DFT results

According to GGA-PBEsol, a neutral O interstitial in Hf₈C₄N₃ (C2/m) (30-atom supercell, elemental reference states) has an energy of formation of -4.98 eV.
According to rev-vdW-DF2, a neutral W-site vacancy (next to 3 S and 3 Se) in W₃NbS₆Se₂ (Imm2) (24-atom supercell, elemental reference states) (remark: doubtful: it includes the strain energy of another functional's geometry) has an energy of formation of 4.93 eV.
At the SOGGA level, a neutral N interstitial in Cu₇Ag₂ (C2/m) (supercell of 27 atoms, under silver-rich conditions) (remark: doubtful: it includes the strain energy of another functional's geometry) shows an energy of formation of 1.26 eV.
According to r²SCAN, a neutral C-site vacancy (site 2 of 2) in W₄C₃ (I4/mmm) (supercell of 35 atoms, under carbon-rich conditions) has an energy of formation of -0.48 eV.